Simulation summary

Compound & System & Functional & Remark & E(0/-2) − EV, with EV of Si [eV] \\
\hline
O interstitial near the interfaces of a HfO2/SiO2/Si(110) gate stack & 1.6 Å into the amorphous HfO2 from interface 3, the second interface of SiO2 with HfO2, bonded to 2 Hf + 1 O at charge 0, bonded to 3 Hf at charge -2 & TASK & one site in one model; one charge is only metastable; the defect moves or rebonds away from this site; the same calculation in HSE06 missed its lab check & -0.96 \\